Calculated properties

According to r²SCAN, the (001) surface of Ag2 Cu1 P1 S4 (space group I-4, tetragonal) has a surface energy of 0.32 J/m^2.
Experimentally, ZrB2 (AlB2 type, P6/mmm) has a density of 6.09 g/cm³ (X-ray density). Experimentally, ZrB2 (P6/mmm) has a cohesive energy of 484.15 kcal/mol (derived from formation enthalpy at 298 K). According to r²SCAN, AlB2-type ZrB2 (space group P6/mmm) (no spin) has a ρ of 6.07 g/cm3, a cohesive energy Ec of 7.09 eV per atom and a DOS at EF of 0.092 per eV per atom.
According to r²SCAN, Al15 Mn1 O32 Sn8 (space group P1, triclinic) has a mean atomic volume of 14.1 Å³/atom.
At the HSE06 level, Al2 O7 Si2 (space group C2/c, monoclinic) shows a calculated band gap of 7.25 eV.
At the r²SCAN level, a neutral Cd vacancy in chalcopyrite CdSiAs2 (space group I-42d) (remark: unsure) shows a change in net magnetic moment per vacancy of 0.00 μB.
According to r2SCAN+rVV10, Bi3RuO7 (space group C2221) has a calculated band gap of 0.32 eV.
According to r²SCAN, Cu1 K1 Se3 Zr1 (space group Cmcm, orthorhombic) has a minimum swap energy ΔE_swap over pairs of unlike atoms of 2.03 eV.
At the r2SCAN+rVV10 level, the (120) surface of vysotskite (palladium(II) sulfide) shows a surface energy of 1.11 J/m^2.
According to r2SCAN+rVV10, without spin-orbit coupling, averaged at 300 K, over all directions, Ag2SiTe2Se (space group Cmc21) has an average hole effective mass of 0.68 m_0.
According to r²SCAN, the (111) surface of Al7 Ni16 Zr6 (space group Fm-3m, cubic) (nonmagnetic calculation) has a surface energy of 2.27 J/m^2.
At the r²SCAN level, Mn3Ir5 (space group Cmmm) shows a mean atomic volume of 13.8 Å³/atom.
According to the study of doping limits (r2SCAN, against HSE06's band edges), Cu3 La3 Sb4 (space group I-43d, cubic) has an n-type dopability limit below the conduction-band minimum (CBM) of 0.06 eV and a p-type pinning level E_pin − E_VBM of -0.56 eV.
At the r2SCAN+rVV10 level, Sb4 Se3 (space group R-3m, rhombohedral) shows a ΔHf of -0.18 eV per atom.
According to r²SCAN, AuCu3-type MgPd3 has a bulk elastic modulus of 144 GPa.
According to a fit to the RPA's screening (on r2SCAN's bands), Be15SnSe8S8 (space group Fmm2) has an inverse screening length μ of 1.27 Å⁻¹.
At the r²SCAN level, CrNb4S8 (space group P63/mmc) shows a bulk elastic modulus of 83 GPa.